We ran DFT (PBE) on Zr3Si5C8 in P3m1 (-1% uniaxial strain along [0001]) and found that its mean lateral strain ε_lat is 0.224 %.

We ran DFT (PBE) on WGeSiO6 in P2 and found that its heat of formation is -1.88 eV/atom.

When InGaAl2O6 in R3 is calculated with DFT (PBE), the calculated minimum direct energy gap is 3.106 eV.

We ran DFT (PBEsol) on MgZnSe2 (magnesium zinc selenide) in P3m1, No. 156 and found that its frequency of the lowest Γ-point optical mode (negative values denote imaginary frequencies) is 49.12 cm⁻¹ and its average high-frequency dielectric constant is 5.978.

When PbC3 in P-4m2 is calculated with rev-vdW-DF2, the frequency of the lowest Γ-point optical mode (negative values denote imaginary frequencies) is -31.93 cm⁻¹.

When L12 Pt3Sn in Pm-3m, No. 221 is calculated with DFT-LDA, the D(E) averaged from about 0.2 eV below to about 0.2 eV above E_F is 0.299 states/eV per atom and the avg. Fermi velocity v_F is 2.976 10⁵ m/s.

We ran PET-MAD-S 1.6 (machine-learned potential) on AlAsIn2P2 in P3m1, No. 156 (cell parameters taken from Ga2AlP2As) and found that its Voigt–Reuss–Hill shear modulus is 29.65 GPa, its Young's modulus E in the Hill approximation is 82.65 GPa, its second-order elastic constant C11 is 174.3 GPa, its second-order elastic constant C12 is 110.1 GPa, its second-order elastic constant C13 is 99.41 GPa and its second-order elastic constant C33 is 201.5 GPa.

When InGaSeTe in P-3m1 (+2% biaxial strain in the (0001) plane, other dimensions held) is calculated with PBE+D3(BJ), the energy difference ΔE with respect to the unstrained lattice is 5.505 meV per atom and the mean in-plane stress (negative in compression) is 1.498 GPa.

We ran DFT (r2SCAN) on SiGe in C2/m and found that its bulk elastic modulus is 84 GPa.

When C2SbTa in P6_3mc, No. 186 is calculated with DFT (r2SCAN), the heat of formation is 0.54 eV/atom.

We ran DFT (r2SCAN) on CdMg4O5 (cadmium magnesium oxide) in I-4m2, No. 119 and found that its a-axis lattice constant is 3.286 angstrom, its unit-cell edge length c is 23.43 angstrom, its density is 3.801 g cm⁻³, its average nearest-neighbor distance is 1.997 angstrom, its smallest first-neighbour distance of magnesium is 1.969 angstrom and its distance from Mg to its farthest first-shell neighbor is 1.982 angstrom.

When cobalt orthosilicate (Co2SiO4) in Fd-3m, No. 227 is calculated with DFT (PBEsol), the magnetic moment is 0.86 μ_B/atom.

When BiSbSeTe2 in Cm is calculated with PET-MAD-S 1.6+D3(BJ) (machine-learned potential), the frequency of the lowest Γ-point optical mode (negative values denote imaginary frequencies) is 33.80 cm⁻¹.

We ran PBE+D3(BJ) on Se7TeW4 in Cm, No. 8 (ε_biax = -2.4% in the (100) plane) and found that its distance from Te to its farthest first-shell neighbor is 2.702 angstrom and its out-of-plane strain normal to (100) is 1.003 %.

We ran DFT (PBEsol) on a freestanding sheet of TaMoSe4 (tantalum molybdenum selenide) (+1.2% in-plane biaxial strain) and found that its average nearest-neighbor distance is 2.549 angstrom, its geometric thickness (center to center of the outermost atoms) is 3.315 angstrom, its smallest first-neighbour distance of tantalum is 2.570 angstrom and its distance from Ta to its farthest first-shell neighbor is 2.582 angstrom.

We ran DFT (PBEsol) on YScAlN3 (yttrium scandium aluminum nitride) in Imm2, No. 44 and found that its a-axis lattice constant is 3.142 angstrom, its length of lattice vector b is 4.630 angstrom, its unit-cell edge length c is 9.441 angstrom, its density is 4.906 g cm⁻³, its average nearest-neighbor distance is 2.153 angstrom and its smallest first-neighbour distance of scandium is 2.146 angstrom.

When LaSH in P4/nmm is calculated with DFT (PBE) (remark: doubtful: the gap is so narrow that the bands may be crossed or inverted), the calculated minimum direct energy gap is 0.052 eV.

We ran PBE+D3 on Mg4Zn3O7 (magnesium zinc oxide) in C2/m, No. 12 (ordering with C2/m symmetry, 48% of pairs unlike) (remark: doubtful: it includes the strain energy of another functional's geometry) and found that its relative energy E_rel (reference: Cm ordering) is 0.552 meV per atom.

We ran DFT (r2SCAN) on HgZnTe2 (mercury zinc telluride) in P3m1, No. 156 and found that its volume per atom is 31.8 Å^3/atom.

When CoPt2NiSi4 (cobalt platinum nickel silicide) in Pm, No. 6 is calculated with DFT (PBE), the heat of formation is -0.61 eV/atom.

We ran mBJ on tantalum pentoxide (Ta2O5) in Pbam, No. 55 (sheared by +3.6% between the [100] and [010] axes) (remark: doubtful) and found that its hole effective mass m_h* harmonically averaged over directions is 7.672 mₑ.

When CdSeTeZn in P3m1, No. 156 (ε_biax = +0.5% in the (0001) plane) is calculated with DFT (PBEsol), the energy difference ΔE with respect to the unstrained lattice is 0.263 meV per atom and the mean in-plane stress (negative in compression) is 0.406 GPa.

We ran WC on Co3GeHfSi3Ti in Pm, No. 6 (sheared by +6.75% between the [010] and [001] axes) and found that its D(E) averaged from about 0.2 eV below to about 0.2 eV above E_F is 0.667 states/eV per atom.

When BiGa3P2 in I-4m2, No. 119 is calculated with PBE+D3(BJ), the volume per atom is 23.9 Å^3/atom.